Calculated properties

| formula | space group | theory | remark | formation energy [eV atom⁻¹] |
|---|---|---|---|---|
| RhNiTi$_2$Al$_4$ | Imm2, #44 | HSE | doubtful: it includes the strain energy of another functional's geometry | -0.62 |
| Zr3N | P6322 | RPA@r2SCAN | - | -0.97 |
| NbPt$_2$Al | Fm$\bar{3}$m, #225 | PET-OMAD-S (machine-learned potential) | - | -0.62 |
| Fe$_2$OsB$_3$ | R32, #155 | GGA-PBEsol | - | -0.24 |